compound & space group & system & functional & remark & result \\
\hline
Mg3CdTe4 & P-43m, cubic & Ge on the Cd site, atomically ordered alloy & HSE06 hybrid DFT & spin-orbit coupling matters here, and is left out; the host's gap may be too narrow & (2+/+) double donor level above the valence band 0.65 eV; (2+/+) double donor level below the conduction band 2.10 eV; (+/0) donor level above the valence band 1.04 eV; (+/0) donor level below the conduction band 1.71 eV \\
(111) surface of copper, initially bare, with 6.1 iodine atoms added per square nanometer & - & recoil ejection of CuI from the surface, CuI kicked as a unit along the outward surface normal, shared ligands included, bound by 9 Cu-Cu and 2 I-Cu bonds, Cu 2.22 Å below the topmost atom, 0.66 nm² supercell, T = 0 K, one 5.973 eV recoil trajectory & r2SCAN molecular dynamics & - & E_k of CuI normal to the surface (t = 23.03 fs) 5.38 eV; E_k of CuI normal to the surface (t = 46.46 fs) 4.63 eV; E_k of CuI normal to the surface (t = 66.68 fs) 4.05 eV; E_k of CuI normal to the surface (t = 92.21 fs) 3.36 eV; E_k of CuI normal to the surface (t = 125.94 fs) 2.65 eV; E_k of CuI normal to the surface (t = 153.1 fs) 2.26 eV \\
amorphous oxide of In and Zn in the atomic ratio 1:5 & - & O atom (bonded to 2 In and 3 Zn; 3.85 Å from the defect) at an O vacancy holding one H (charge +1; as H on metal; the missing O was bonded to 2 In and 2 Zn; nearest metals Zn at 1.9 Å, In at 2.2 Å, In at 2.4 Å, Zn at 2.7 Å and Zn at 3.6 Å) & HSE06 on r2SCAN geometries & such values missed their lab check; a learned potential made the glass & ¹⁷O quadrupole coupling constant (C_Q) -1.10 MHz \\
Al0.25Ga0.75N coherently grown on (0001)-oriented GaN & - & N atom (bonded to 4 Ga at 1.93 to 1.97 Å; 4.2 Å from the defect's centre; 1.6 Å into the GaN from the interface at the Ga face (0001) of GaN) at an N vacancy with added H (charge 0; 0.9 Å into the GaN from the interface at the Ga face (0001) of GaN) in a stack & PBEsol ΔSCF on HSE06 geometries & atoms' shifts narrowly missed their lab check; one small model of the interface; the alloy is an ordered stand-in & ΔE_B(N 1s) relative to the same atom in the defect-free system -0.23 eV; N 1s chemical shift due to initial-state effects, relative to the same atom in the defect-free system -0.14 eV; final-state (screening) contribution to the N 1s binding energy shift relative to the same atom in the defect-free structure -0.09 eV \\
SiCl2F2 + HF → SiClF3 + HCl (gas-phase protonolysis) & - & - & r2SCAN-D4//ωB97X-D3(BJ) & the same calculation in ωB97M-V missed its lab check on activation energies & activation enthalpy at 298 K relative to the separated reactants on the singlet surface 85.7 kJ mol⁻¹ \\
bare TiO2(110) in the rutile structure & - & ordered monolayer of the sulfonic acid C4H10O3S (R-SO3H → RSO3* + H*, R = butyl, H* on a surface anion), areal density 2.61 nm⁻², 1-molecule supercell & r2SCAN+rVV10 on rev-vdW-DF2 geometries & this kind of calculation missed its lab check; sensitive to the slab's thickness; such changes were mostly too negative & coating-induced work function change Δφ from the vacuum level shift under flat-band conditions -1.39 eV \\
OH-terminated amorphous InGaZnO4 (6.9 OH nm⁻²) & - & band of the bend of OH bonded to Ga and In (the 4th highest in wavenumber of 4 such; one mode per cell) at the reacting site before the step O-H* + O-AlCl2* → (O)2AlCl* + HCl (earlier: AlCl3 monomer binds at O-H and loses Cl as HCl), 1.2 nm² surface cell & DFT (PBEsol) & such values missed their lab check in r2SCAN+rVV10; one small patch, and a learned potential made the glass; other bonds also changed, which the equation doesn't show & band position (harmonic approximation) 570 1/cm \\
H2* → 2 H* on ethylbenzene-precovered Ru(10-15) (2.4 PhEt nm⁻²) & - & 1.69 nm² cell, PhEt: ethylbenzene & rev-vdW-DF2 & this method missed its lab check on clean surfaces' barriers; an adsorbed state may be short-lived; it may split as it lands; getting through the layer probably has a higher barrier; no saddle, as the path falls straight to the products & maximum energy along the proposed reaction path, relative to the adsorbed reactant 0.16 eV \\
amorphous oxide of In and Zn in the atomic ratio 2:1 & - & Zn atom (neighbours O at 1.91, 1.93, 1.96 and 2.18 Å; nearest metal Zn at 2.93 Å), pristine, quenched model 5 & r2SCAN ΔSCF & not checked against measurements; a learned potential made the glass & Zn 2p core-level shift (CLS) from the mean Zn binding energy in the pristine film -0.12 eV \\
OH⁻-induced Si–Si cleavage of SiH2(SiH3)-SiH3 in water (cluster model for Si) & - & no additional explicit waters, 1 M etchant, associative pathway & DLPNO-CCSD(T)/CBS//B3LYP-D4 plus ωB97M-V/SMD solvation & this method missed its lab check; the change with temperature is unreliable; with so few waters the barrier may be far off & log₁₀(k_TST/s⁻¹) per bond (80 °C, [etchant] = 1 M) 7.4 \\
cyclo[CCH2CHCHCHCH2CH2CH]* → cyclo[CCHCH2CH2CHCHCHCH]* + H* on Al/Cu-terminated θ-CuAl2(101) & - & - & harmonic transition-state theory on optB88-vdW//rev-vdW-DF2 & the same calculation in rev-vdW-DF2 missed its lab check on barriers & log10(k_f/s⁻¹) at 200 °C 2.2; log10(k_f/s⁻¹) at 300 °C 4.1; log10(k_f/s⁻¹) at 400 °C 5.4; log10 k_b (s⁻¹ per site, unit coverages) at 300 °C 4.9 \\
S at a subsurface interstitial site of Al-terminated Al3Ti(110) & - & 1.4 S atoms/nm², lowest-energy site 2.15–5 Å below the surface & r2SCAN+rVV10 on rescaled rev-vdW-DF2 geometries & the same calculation in rev-vdW-DF2 missed its lab check on pure metals; metastable, as a structure with a displaced host atom lies over 1 eV lower & sulfur absorption energy from H2S gas with release of H2 gas (positive = endothermic) 2.09 eV; E_rel with respect to S_ads 4.19 eV \\